Calculations on one impact of a neutral 25 eV H atom on restructured amorphous Si3N4 with fluorine and NH (normal incidence, aim point 0.1 Å from the highest-lying Si, line–atom distances 0.69 Å (F, 0.6 Å above top) and 0.10 Å (Si, 0.8 Å below top), 0 K slab) with r²SCAN molecular dynamics (remark: one trajectory, not a mean; a learned potential made the glass) yield a H projectile depth at deepest penetration (from the topmost host atom, positive downward) of 0.66 Å, a closest approach d_min of the incident particle to any F atom of 0.77 Å, a closest approach d_min of the incident particle to any H atom of 2.90 Å, a closest approach d_min of the incident particle to any N atom of 1.04 Å, a closest approach d_min of the incident particle to any Si atom of 0.77 Å and a max. recoil energy (target Si atoms) of 1.70 eV.